When the (101) surface of Y2CoAl4Ge2 (I4/mmm) (8.0 Å film) is calculated with N12, the work function is 3.65 eV.

We ran MVS on an orthorhombic Au₃Sb₂(010) slab (Pbam) (8.4 Å thick film) and found that its work function is 4.69 eV.

When a tetragonal IrNi₂(001) slab (I4/mmm) (20.6 Å thick film) is calculated with r2SCAN, the work function is 4.83 eV.

When the (001) surface of MnCo8 (I4/mmm) (6.9 Å film) is calculated with PBEsol, the work function is 4.67 eV.

When a monoclinic PtNiZn₃(010) slab (C2/c) (13.6 Å thick film) is calculated with LDA, the work function is 3.63 eV.

When a tetragonal VFePtPd(100) slab (I4̄m2) (3.8 Å thick film) is calculated with HSE06 (remark: doubtful), the work function is 4.39 eV.

We ran optB88-vdW on a rhombohedral Y₄Ru₂Ag(101̄1) slab (R3̄m) (8.2 Å thick film) and found that its work function is 2.63 eV.

We ran HSE06 on a monoclinic Ta₃Nb₈(001) slab (C2/m) (18.6 Å thick film) and found that its work function is 3.75 eV.

When the (11-20) surface of La3P2 (R-3m) (6.2 Å film) is calculated with WC, the work function is 2.34 eV.

When an orthorhombic iridium monoboride(100) slab (Cmcm) (8.1 Å thick film) is calculated with LDA, the work function is 5.09 eV.

We ran LDA on a cubic VCr(111) slab (Fd3̄m) (16.6 Å thick film) and found that its work function is 4.15 eV.

We ran GAM on a (11-20) film of Ge4C (about 7 Å thick ({110} on the underlying cubic axes)) and found that its work function is 4.42 eV.

We ran optPBE-vdW on a (001) slab of Pd₈Al (around 8 angstroms thick, outermost aluminum swapped out for gallium) and found that its work function is 5.23 eV.

When an orthorhombic HfPtGe(001) slab (Pnma) (7.6 Å thick film) is calculated with HISS+SOC, the work function is 3.62 eV.

We ran HSE06 on a (100) slab of YSc₂Sb₃ (t_film ≈ 8 Å, surface ∥ parent {110}_cubic, outermost Y → Lu) and found that its work function is 4.14 eV.

We ran BLYP on a hexagonal BaRh₂Sn(101̄0) slab (P6₃/mmc) (7.9 Å thick film) and found that its work function is 2.25 eV.

When a monoclinic PdAu₂Sn₄(010) slab (C2/m) (6.3 Å thick film) is calculated with HSE12s, the work function is 4.41 eV.

When a (100) slab of Ca₂Ir₂In (film thickness ~10 Å, plane indexed on the ordered lattice, Y replacing the outermost Ca atoms) is calculated with PBEsol, the work function is 3.43 eV.

When a rhombohedral Au₂AgSn₄(101̄1) slab (R3̄m) (11.6 Å thick film) is calculated with PBEsol, the work function is 4.21 eV.

When a (0001) slab of CaAu₃Zn₃ (~10 Å thick, indexed on the ordered crystal's axes) is calculated with r2SCAN, the work function is 3.36 eV.

When a (101̄0) slab of Ba₂LaAg₆ (~7 Å thick ({11-20} of the parent hexagonal lattice), outermost Ag replaced by Cd) is calculated with PBEsol, the work function is 3.22 eV.

We ran vdW-DF-cx on a hexagonal BaIrGa₂(101̄0) slab (P6₃/mmc) (3.7 Å thick film) and found that its work function is 2.92 eV.

When a rhombohedral Pd₆Ga₈Al(0001) slab (R3̄) (10.3 Å thick film) is calculated with BLYP, the work function is 3.96 eV.

When the (10-10) surface of Sc3Pd2Al3Si (P-62m) (6.1 Å film) is calculated with BLYP, the work function is 3.24 eV.